Simulation summary

DFT-HSE06 predicts that K2S2O5 (010) (P2_1/m) (12.3 Å film) has an electron affinity χ of 1.82 eV.
DFT-r2SCAN gives SnCd2Pb2Se5 (R-3m) a directionally averaged hole effective mass (harmonic mean) of 0.481 mₑ.